Q: What does PBEsol give for P at the coincidence interface of Cu(111) with N-terminated WC-type TaN(0001) (one solute atom per 0.66 nm², matched at 4:3 surface cells, rotated by 30°, TaN strained by -0.6% and -0.6%) (remark: not checked against measurements; an idealized interface, with no sites tried inside the TaN)?
A: The segregation energy at the preferred site with respect to the substitutional position in bulk Cu (negative = exothermic) is -0.49 eV.

Task: estimate the PBE0-D3(BJ)//ωB97X-D3(BJ) result for the gas-phase dissociative electron attachment e⁻ + SiF4(NHMe2) → SiF4⁻ + HNMe2 (remark: not checked against measurements).
Answer: thermodynamic threshold (T = 0 K) 0.76 eV

Q: What does PBEsol give for W in Im-3m (in biaxial tension in (110), equal strains in the plane, free along its normal) (remark: past the first instability in r2SCAN)?
A: The average biaxial true stress at 10% equibiaxial strain is 30.0 GPa, the average biaxial true stress at 10.8% equibiaxial strain is 30.2 GPa, the average biaxial true stress at 12% equibiaxial strain is 29.8 GPa and the average biaxial true stress at 14% equibiaxial strain is 27.3 GPa.

Q: What does r2SCAN+rVV10 give for a C atom (bonded to F and 2 C, and to Co of the surface) of intact adsorbed hexafluorobutadiene on bare Co(0001) (coverage 1.19 per nm²)?
A: The bonded C–F distance is 1.35 Å, the shortest C–C bond length is 1.43 Å, the maximum bond distance r_max(C–C) is 1.44 Å, the adsorbate–surface C–Co bond length is 1.97 Å and the height along the surface normal, measured from the adsorbate-free slab's topmost heavy atom is 2.2 Å.

Task: estimate the LAK + Boltzmann transport with a constant mean free path result for Pt5CdAs in P4/mmm (r2SCAN structure) (remark: not checked against measurements).
Answer: relative resistivity change in a transverse magnetic field (orbital effect, averaged over three axes, B times mean free path of 100 T nm) 1.9 %, relative resistivity change in a transverse magnetic field (orbital effect, averaged over three axes, B times mean free path of 1000 T nm) 39 %, relative resistivity change from orbital motion in a longitudinal magnetic field, averaged over three axes at Bℓ = 100 T nm 0.75 % and relative resistivity change from orbital motion in a longitudinal magnetic field, averaged over three axes at Bℓ = 1000 T nm 14 %

Task: estimate the transition-state theory on HSE06-D3(BJ)//r2SCAN+rVV10 result for H2 adsorbed on a full inhibitor layer of (diethylamino)trimethylsilane (bound by SiMe3(NEt2) + H* → SiC3H9* + C4H11N; 0.7 per nm²) on methyl-terminated amorphous SiO2 with residual OH (2.8 Si-CH3 and 1.4 OH per nm²), a model of SiOCH (1.45 nm² cell) (remark: r2SCAN+rVV10 missed its lab check on layers' densities and losses; one patch of a glass that a learned potential made; the slab may have a lower form).
Answer: Arrhenius activation energy E_a,des for desorption of the intact molecule, T = 250 °C 0.00 eV, log10(k_des/s⁻¹) for molecular desorption at 150 °C 12.7, log10(k_des/s⁻¹) for molecular desorption at 250 °C 12.7, log10(k_des/s⁻¹) for molecular desorption at 350 °C 12.7 and log10(k_des/s⁻¹) for molecular desorption at 450 °C 12.7

Q: What does optB88-vdW//rev-vdW-DF2 give for the reaction HCN* → CH* + N* on Si-terminated tetragonal MoSi2(112) precovered with 16.9 Si per nm² (1.24 nm² cell) (remark: the same calculation in rev-vdW-DF2 missed its lab check on clean surfaces' barriers; the layer has a lower arrangement that the search missed; the barrier may be too high, as the path starts above the reactants' lowest state; the surface itself rearranges; counts from the reactant's rearranged layer; the top may be too high, as its layer is in a higher form than the reactant's)?
A: The transition-state energy referenced to the vapour-phase reactant is -0.70 eV and the ΔE_a,app (covered − clean), with gas-phase reference states is -0.12 eV.

Task: estimate the RPBE on r2SCAN+rVV10 geometries result for Cs adatom on free-standing 1L 1H-MoS2 with a MoS6 nanopore (one Mo and all six S bonded to it absent) (remark: not checked against measurements; the empty opening is metastable; assumes that the spin changes freely).
Answer: barrier to cross the sheet from its landing position 1.94 eV

Q: What does HSE06 give for a Ga dangling bond (backed by three N) near the interface of Si3N4 on the polar faces of Al0.25Ga0.75N (0.6 Å into the Al0.25Ga0.75N from interface 1, the metal face, (0001), of Al0.25Ga0.75N against Si3N4, total charge 0, reaction: Ga• + H2 → Ga-H + H) (remark: one path at one site in one model; the released atom ends up bonded, not free; an end point may not be fully relaxed; not checked against measurements)?
A: The E_FS relative to neutral DB + H2(g) is 1.04 eV and the energy of the separated products relative to the separated reactants is 1.05 eV.

Task: estimate the HSE06 on r2SCAN+rVV10 geometries result for monoclinic (P21/c) HfO2 with Lu on 12.5% of the cation sites and Ta on 12.5% of the cation sites (stress-free, one quasi-random Hf24Lu4Ta4O64 cell) (remark: not checked against measurements).
Answer: highest occupied level relative to that of the polar Pca2_1 phase, aligned at the anions 0.02 eV and conduction-band offset relative to the polar Pca21 phase (anion-aligned) -0.20 eV

Q: What does r²SCAN give for an In atom (bonded to 5 O; 3.88 Å from the defect) at an O vacancy holding one H (charge +1; as H on metal; the missing O was bonded to 1 In, 1 Ga and 1 Zn; nearest metals Ga at 1.7 Å, Zn at 2.0 Å, In at 2.3 Å, Ga at 2.8 Å and Ga at 3.3 Å) in underdense amorphous InGaZnO4 of density 5.53 g/cm³ (remark: such values missed their lab check, which had only other elements; a learned potential made the glass; includes a lasting rearrangement of the glass)?
A: The nuclear quadrupole interaction constant C_Q(¹¹⁵In) is 215 MHz and the EFG tensor asymmetry is 0.86.

Q: What does harmonic transition-state theory on RPBE//rev-vdW-DF2 give for splitting of Al(CH3)Br2* into AlBr2* and CH3* on Al-terminated γ-TiAl(110)?
A: The log10 of the forward rate constant in s⁻¹ at 200 °C is 8.5, the log10 of the forward rate constant in s⁻¹ at 300 °C is 9.2, the log10 of the forward rate constant in s⁻¹ at 400 °C is 9.6, the base-10 logarithm of the per-site reverse rate constant in s⁻¹ at 300 °C and unit coverages is 9.8 and the log₁₀ of the surface reaction probability per collision from the gas phase at 300 °C is -0.3.

Task: estimate the r2SCAN+rVV10//rev-vdW-DF2 result for bond scission in CCN* to give CN* and a carbon adatom on the Ru/Si-terminated (110) facet of RuSi in its CsCl-type phase (remark: the same calculation in rev-vdW-DF2 missed its lab check).
Answer: E_TS − E_IS, with the adsorbed reactant as initial state 1.38 eV

Q: What does r2SCAN+rVV10 give for lithium and scandium co-doped zinc blende ZnO, 25 at.% Li and 25 at.% Sc on the cation sublattice (stress-free, one quasi-random Zn24Li12Sc12O48 cell)?
A: The effective coordination of Zn atoms is 3.8, the average first-shell bond length of Zn is 1.962 Å, the effective coordination of Sc atoms is 3.9, the average first-shell bond length of Sc is 1.981 Å, the effective coordination of Li atoms is 3.7 and the average first-shell bond length of Li is 1.961 Å.

Q: What does rev-vdW-DF2 give for the elementary step NH3* → NH2* + H* on C2H5-covered Ru(10-15) with 5.9 preadsorbed C2H5 per nm² (1.35 nm² cell) (remark: this method missed its lab check on clean surfaces' barriers; the layer rearranges into a lower form than its reference; the layer has a lower arrangement that the search missed; the layer rearranges into a higher form than its reference, and a lower one may exist; the search may have missed a lower arrangement of the layer)?
A: The activation energy of the reverse reaction from the separately adsorbed products is 1.38 eV.

Task: estimate the harmonic transition-state theory on rev-vdW-DF2 result for Ti(CH3CH(CH3)O)* → Ti* + CH3CH(CH3)O* on TiN(100) (mixed N/Ti termination) (remark: this method missed its lab check on barriers).
Answer: log10 of the forward rate constant in s⁻¹ at 200 °C -2.8, log10 of the forward rate constant in s⁻¹ at 300 °C -0.1, log10 of the forward rate constant in s⁻¹ at 400 °C 1.8 and base-10 logarithm of the per-site reverse rate constant in s⁻¹ at 300 °C and unit coverages 10.2